cadmium ruthenium phosphide (CdRuP2) (space group R3m, no. 160) | rSCAN | ⟨vF⟩ 3.740 10⁵ m/s
Fe-Co-Ni compound Fe2CoNi (space group P4/mmm, no. 123), -2.25% isotropic strain within the (001) plane | r2SCAN | density of electronic states g(E) within roughly 0.2 eV on either side of the Fermi level 1.025 states/eV per atom | ⟨vF⟩ 3.021 10⁵ m/s | spin polarization P close to the Fermi level -74.40 % | maximum local spin moment 3.084 μB
hafnium niobium vanadium oxide (HfNbV2O8) (space group C2/m, no. 12), FM state | MS2 (remark: doubtful) | density of electronic states g(E) within roughly 0.4 eV on either side of the Fermi level 0.227 states/eV per atom | spin polarization P close to the Fermi level 99.94 %
thorium germanide (ThGe2) (space group I41/amd, no. 141) | r2SCAN | density of electronic states g(E) within roughly 0.2 eV on either side of the Fermi level 0.519 states/eV per atom
vanadium tantalum niobium nitride (VTa2NbN4) (space group P3m1, no. 156) | r2SCAN | mean atomic volume 12.4 Å³/atom
CdNiSi2O6 (space group C2/c, no. 15) | HSEsol | maximum local spin moment 1.751 μB
W5Ge3Si7 (space group Fmm2, no. 42) | PBEsol | density of electronic states g(E) within roughly 0.4 eV on either side of the Fermi level 0.174 states/eV per atom
Ge3SiO8 (space group Cmmm, no. 65), +1% isotropic strain within the (001) plane | PBEsol | length of lattice vector a 6.224 Å | b 6.247 Å | lattice parameter c 5.644 Å | mass density 5.659 g cm⁻³ | mean nearest-neighbour distance 1.835 Å | shortest center-to-vertex distance in the Ge coordination polyhedron 1.871 Å
calcium zinc oxide (Ca3ZnO4) (space group Pm-3m, no. 221) | PBEsol | mass density 4.077 g cm⁻³ | mean nearest-neighbour distance 2.334 Å | length of lattice vector a 4.667 Å | mean distance d_avg of the 6 nearest atoms from the Ca site 2.334 Å
hafnium vanadium sulfide (HfVS4), two-dimensional crystal, isotropic in-plane strain of +2% | SevenNet-0 (machine-learned potential) | strain energy per atom 5.025 meV atom⁻¹ | mean normal membrane stress (tension positive) 1.121 N/m
Ga2Al3P2As3 (space group Imm2, no. 44), -2% isotropic strain within the (100) plane | HSE06@PBE | calculated energy band gap 1.85 eV
copper gallium sulfide (CuGaS2) (space group P4/mmm, no. 123), +2% uniaxial strain parallel to [001] | CHGNet 0.3.0 (machine-learned potential) | lowest Γ-point phonon frequency excluding acoustic modes (imaginary reported as negative) -186.9 cm⁻¹
Mg6S2Se3Te (space group P3m1, no. 156) | PBE0+D3(BJ) | calculated minimum direct energy gap 3.150 eV
Zr3TiO6Te2 (space group Pm, no. 6), +0.8% isotropic strain within the (010) plane | r2SCAN | length of lattice vector a 6.195 Å | b 3.616 Å | lattice parameter c 9.198 Å | mass density 5.445 g cm⁻³ | mean nearest-neighbour distance 2.136 Å | shortest center-to-vertex distance in the Te coordination polyhedron 2.719 Å
Cs2RbGe3I9 (space group P-3m1, no. 164) | LDA | mean atomic volume 38.8 Å³/atom
Co-Ti-Ni-Al compound CoTiNiAl (space group Pmmm, no. 47) | EAM (force field) (remark: without LO-TO splitting) | highest Γ-point phonon frequency 316 cm⁻¹
scandium yttrium aluminum oxide (ScY2AlO6) (space group Cm, no. 8) | PBE (remark: doubtful) | directionally averaged hole effective mass (harmonic mean) 1.429 m_e
W | PBEsol | bulk modulus 323 GPa; vs measured: bulk modulus = 323.2 GPa (bcc)
2H-VS2, constrained to the TaS2 lattice | PBE+D3(BJ) | mean nearest-neighbour distance 2.393 Å | mean distance d_avg of the 6 nearest atoms from the V site 2.393 Å
In3GaAl2Sb6 (space group P-4m2) | r2SCAN | mean atomic volume 32.1 Å³/atom
aluminum chloride (AlCl3), two-dimensional crystal, isotropic in-plane strain of +3% | PW91 | strain energy per atom 8.439 meV atom⁻¹ | mean normal membrane stress (tension positive) 1.455 N/m
K2CdF2I2 (space group P4/mmm) | r2SCAN+D3(BJ) | me* 0.40 m_e
Pt-Ni-Cu-Al compound PtNi3CuAl3 (space group P4mm, no. 99) | LDA (remark: doubtful: it includes the strain energy of another functional's geometry) | formation enthalpy -0.58 eV atom⁻¹
Ga2B3P5 (space group Imm2, no. 44), +2.4% strain along [001], no Poisson relaxation | r2SCAN | directionally averaged hole effective mass (harmonic mean) 0.305 m_e